Computed values

We ran r²SCAN+rVV10 on a surface F atom (bonded to Si, and to Hf of the adsorbate; 0.1 Å below the adsorbate-free surface's top heavy atom) beside intact adsorbed HfF4 on β-Si3N4(0001) surface with 6.0 F and 6.0 NH per nm² (areal coverage of 0.67 per square nanometer) and found that its bond length F-Si is 1.63 Å and its bond length F-Hf (to the adsorbate) is 2.31 Å.